Computed values

According to PBEsol, fct iron platinum(110) surface (11.4 Å thick film) has a DOS near EF (about ±0.2 eV) of 0.889 states/eV per atom and a maximum local spin moment of 3.055 μ_B.
When VMn2Al (Fm-3m) is measured, the ordered moment is 1.5 μB (L21, for Mn, 298 K, neutron powder diffraction). At the PBE level, Heusler VMn2Al (space group Fm-3m) (remark: doubtful) shows a DOS near EF (about ±0.2 eV) of 0.730 states/eV per atom, a mean magnitude of the group velocity on the Fermi surface of 2.105 10⁵ m/s, a spin polarization ratio near the Fermi energy of -96.02 % and a maximum local spin moment of 1.421 μ_B.
According to PBE, hexagonal HfN₂Zr(11-20) surface (space group P-6m2) (4.8 Å thick film) has a DOS near EF (about ±0.2 eV) of 0.665 states/eV per atom.
According to PBEsol, cubic BeFeNiSi(110) surface (space group F-43m) (7.6 Å thick film) (remark: doubtful) has a DOS near EF (about ±0.2 eV) of 0.693 states/eV per atom.
According to LDA, the (110) surface of AlFe2Si (space group Fm-3m) (7.9 Å film) (remark: doubtful) has a DOS near EF (about ±0.2 eV) of 1.252 states/eV per atom.
According to revPBE, the (110) surface of NiSi2 (space group Fm-3m) (11.5 Å film) has a DOS near EF (about ±0.2 eV) of 0.252 states/eV per atom.
At the PBE+D3(BJ) level, monoclinic Se₄SnTa (space group P2/m) shows a DOS near EF (about ±0.2 eV) of 0.421 states/eV per atom.
At the LDA level, the (001) surface of MoSi (space group P213) (7.3 Å film) shows a DOS near EF (about ±0.2 eV) of 0.729 states/eV per atom.
At the LDA level, monoclinic Al₂Cu (space group C2/m) shows a DOS near EF (about ±0.2 eV) of 0.301 states/eV per atom.
According to AM05, In2GaSb3 (space group P3m1) (remark: doubtful) has a DOS near EF (about ±0.2 eV) of 0.022 states/eV per atom.
At the PBE level, monoclinic AlCuNi(010) surface (space group Cm) (4.1 Å thick film) shows a DOS near EF (about ±0.2 eV) of 0.830 states/eV per atom.
At the PBEsol level, trigonal CoFeNi (space group P3m1) shows a DOS near EF (about ±0.2 eV) of 1.260 states/eV per atom, a mean magnitude of the group velocity on the Fermi surface of 2.417 10⁵ m/s, a spin polarization ratio near the Fermi energy of -61.47 % and a maximum local spin moment of 2.347 μ_B.
At the PBE level, SnPb2CGe2 (space group I-4m2) shows a DOS near EF (about ±0.2 eV) of 0.289 states/eV per atom.
At the PBEsol level, trigonal N₂NbV(11-20) surface (space group P3m1) (9.2 Å thick film) shows a DOS near EF (about ±0.2 eV) of 0.729 states/eV per atom.
At the WC level, rhombohedral Au₃In₂Sb₅(11-20) surface (space group R3m) (6.7 Å thick film) (remark: doubtful) shows a DOS near EF (about ±0.2 eV) of 0.268 states/eV per atom.
According to PBEsol, the (110) surface of NbO (space group Pm-3m) (13.8 Å film) has a DOS near EF (about ±0.2 eV) of 0.567 states/eV per atom.
At the rVV10 level, a sheet of Sn2S2SeTe (space group Cm) (2 layers) shows a DOS near EF (about ±0.2 eV) of 0.246 states/eV per atom.
At the r2SCAN+rVV10 level, orthorhombic Mo₃N₂W (space group Imm2) shows a DOS near EF (about ±0.2 eV) of 0.525 states/eV per atom.
At the PBEsol level, monoclinic GeSiTi(100) surface (space group C2/c) (6.4 Å thick film) shows a DOS near EF (about ±0.2 eV) of 0.644 states/eV per atom.
According to optB88-vdW, orthorhombic NiPtRu₂(110) surface (space group Pmmm) (6.5 Å thick film) has a DOS near EF (about ±0.2 eV) of 1.578 states/eV per atom.
At the AM05 level, TiTaSi4 (space group Amm2) shows a DOS near EF (about ±0.2 eV) of 0.454 states/eV per atom.
At the PBE level, a (11-20) film of SrAl2Si2 (about 8 Å thick (on the ordered crystal's own axes), with Y for the outermost Sr) (remark: doubtful) shows a DOS near EF (about ±0.2 eV) of 0.471 states/eV per atom.
According to PBEsol, hexagonal CoPd(10-10) surface (space group P6₃/mmc) (4.6 Å thick film) has a DOS near EF (about ±0.2 eV) of 1.396 states/eV per atom, a spin polarization ratio near the Fermi energy of -77.57 % and a maximum local spin moment of 1.958 μ_B.
At the revPBE+D3(BJ) level, 2H-gold(0001) surface (7.3 Å thick film) (remark: doubtful) shows a DOS near EF (about ±0.2 eV) of 0.315 states/eV per atom.
At the PBEsol level, hexagonal HfMoN₂(11-20) surface (space group P-6m2) (7.2 Å thick film) shows a DOS near EF (about ±0.2 eV) of 0.416 states/eV per atom.
At the PBE level, β-AgLi(110) surface (space group Pm-3m) (13.5 Å thick film) shows a DOS near EF (about ±0.2 eV) of 0.320 states/eV per atom.
At the rSCAN level, hexagonal indium metal(0001) surface (space group P6₃/mmc) (13.6 Å thick film) (remark: doubtful) shows a DOS near EF (about ±0.2 eV) of 0.506 states/eV per atom.
At the PBE level, rhombohedral CoPtSi₄(11-20) surface (space group R-3m) (3.9 Å thick film) shows a DOS near EF (about ±0.2 eV) of 0.489 states/eV per atom.
According to PBEsol, the (110) surface of CsK3 (space group P4/mmm) (15.1 Å film) (remark: doubtful) has a DOS near EF (about ±0.2 eV) of 0.873 states/eV per atom.
At the r²SCAN level, NiAs-type PtSn(10-10) surface (3.6 Å thick film) shows a DOS near EF (about ±0.2 eV) of 0.502 states/eV per atom.
According to PBE, a (0001) film of Zr (about 8 Å thick) has a DOS near EF (about ±0.2 eV) of 1.380 states/eV per atom.
According to PBE, the (100) surface of TiAl2 (space group Cmmm) (9.8 Å film) has a DOS near EF (about ±0.2 eV) of 0.681 states/eV per atom.